First-principles data

With r2SCAN on HSE06 geometries, we obtain for Nb_Hf–Ca_Hf in m-HfO2 (charge -2, spin 1/2, about C1 symmetry, nucleus: O with 3 Hf at 2.08 to 2.28 Å and 1 Nb at 2.27 Å, 2.27 Å from the atom with the most spin) a net spin on the atom (in its Voronoi cell) of 0.031 electrons.